| Formula | Space group | System | Functional | Remark | Result |
|---|---|---|---|---|---|
| layered perovskite Sr2RuO4 | I4/mmm | Sb substituting for Ru, 1 in 5 | GGA-PBEsol | - | density of states within about 0.4 eV of the Fermi level 0.377 states/eV per atom |
| tetragonal CaMnSb2(100) | P4/nmm | 4.3 Å film | GGA-PBEsol | not the ground state | mean distance to the nearest neighbour 2.788 Å; distance between the film's outermost nuclei 3.800 Å; shortest distance between two atoms 2.575 Å |